Simulation summary

MACE-MPA-0 (machine-learned potential) predicts that platinum incorporated on the germanium sublattice in orthorhombic Cu₂GeSe₃ (1-in-5 replacement) has a ΔE_sub of 0.65 eV.
rev-vdW-DF2 gives Al₂PdIr₂FeTi₂ (P-4m2) a density of electronic states g(E) within roughly 0.4 eV on either side of the Fermi level of 0.548 states/eV per atom, a spin polarization near the Fermi level of 28.86 % and a maximum local spin moment of 0.748 Bohr magnetons.
MACE-MPA-0 (machine-learned potential) gives the (110) facet of half-Heusler BiNiSc (8.7 Å thin film) an E_surf of 1.06 J/m².
HSE03 gives the (100) facet of CuSbSe (Pmn2₁) (3.8 Å thin film) (remark: doubtful: this k-mesh is coarse for a metal) an ionization potential (IP) of 4.91 eV.
DFT-r2SCAN predicts that V2MnSi6 (C222) has a net magnetization of 0.11 Bohr magnetons per atom.
r2SCAN+D3(BJ) predicts that the neutral nitrogen interstitial in Ga₆AgBa (P4/mmm) (32 atoms per supercell) (remark: doubtful: the average over energy may be far from the value at the Fermi level itself, and can even change the other way) has a density of electronic states g(E) within roughly 0.4 eV on either side of the Fermi level of 0.257 states/eV per atom.
r2SCAN+SOC predicts that the (110) facet of AlRh₂Mn (Fm-3m) (4.2 Å thin film) has a density of electronic states g(E) within roughly 0.2 eV on either side of the Fermi level of 0.685 states/eV per atom, a maximum local spin moment of 4.092 Bohr magnetons and a maximum on-site orbital magnetic moment (absolute value) of 0.006 Bohr magnetons.
r2SCAN+rVV10 gives the (10-10) facet of CoWGe (P-62m) (20.7 Å thin film) an E_vac − EF of 4.49 eV.